DFT results

r2SCAN+rVV10 run on KAg2TaSe4 (space group Ama2, #40) finished: mass per unit volume = 5.35 g/cc, E_hull (compound itself excluded from the hull) = 17 meV/atom, cohesive energy per atom = 4.03 eV/atom